We ran TASK on NpIr2Ge2 [I4/mmm] and found that its net spin moment is 0.9 Bohr magnetons per atom. We ran PBEsol+D3(BJ) on C₆H₁₇SbN₂O₅ [P-1] (with the lattice vectors of C₆H₁₇AsN₂O₅) and found that its calculated direct gap E_g,dir is 2.589 eV. We ran DFT (PBEsol) on Cd₂Sn₂AsSb₃ [C2] (-2.25% isotropic strain within the (100) plane) and found that its calculated E_g is 0.0 eV. We ran DFT (r2SCAN) on InGaPSb [P222₁] (+3% isotropic strain within the (001) plane) and found that its unit cell dimension a is 6.195 Å, its lattice constant b is 6.217 Å, its c is 5.807 Å, its ρ_calc is 5.009 g/cm^3, its average nearest-neighbor distance is 2.554 Å and its minimum distance from Sb to its nearest neighbors is 2.669 Å. When WSeTe [P-6m2] is calculated with HSE06+D3(BJ) (remark: doubtful: it includes the strain energy of another functional's geometry), the E_rel (reference: C2/m ordering, 65% unlike pairs) is 13.74 meV/atom. When Zr₄HfCrN₆ [C2/m] is calculated with DFT (r2SCAN), the formation energy from the elements is -1.5 eV/atom. When VMnFe₄ [F-43m] is calculated with PET-OMat-S (machine-learned potential), the incompressibility is 133 GPa. When AgSnSb [P3m1] (+1% isotropic strain within the (0001) plane) is calculated with DFT (r2SCAN), the volume per atom is 26 A^3/atom. We ran DFT (PBEsol) on Sr₂RhCoSi₂ [P-4m2] (+3.6% equibiaxial strain in (001), other strain components zero) (remark: doubtful) and found that its strain energy E_s is 28.43 meV/atom. When BaPbAl₄S₈ [P422] (-3% isotropic strain within the (100) plane) is calculated with hybrid DFT (HSE06), the volume per atom is 24 A^3/atom. We ran hybrid DFT (HSE06) on CdP2 [Pna21] (at 2 GPa) and found that its electron effective mass is 0.48 m_e. When Sc₅HfMn₄ [P4/mmm] is calculated with hybrid DFT (HSE06), the calculated E_g is 0.0 eV. We ran MACE-MPA-0 (machine-learned potential) on Tl₂NiSnTe₄ [I-42m] and found that its volume per atom is 32 A^3/atom. When potassium lutetium sulfide [P6₃/mmc] is calculated with DFT (r2SCAN), the incompressibility is 51 GPa. When magnesium metagermanate [P2₁/m] (+1.5% strain applied along the [010] axis) is calculated with HSE06+D3, the maximum distance from Ge to its first-shell neighbors is 1.783 Å and the mean strain normal to the load axis is -0.244 %. When Mg₃Be₄STe₆ [R3m] is calculated with DFT (r2SCAN), the hole effective mass (harmonic mean over directions) is 0.511 m_e.